Al2C3V5 (R-3m)
functional: r2SCAN meta-GGA
formation enthalpy: -0.60 eV atom⁻¹

Mn4Pd9In3 (I4/mmm), (102) surface
functional: RPBE
remark: on (102), C next to Pd, O to Mn
dissociative adsorption barrier of gas-phase CO2 (RPBE): 1.17 eV
CO2 dissociation TS energy (RPBE): 1.17 eV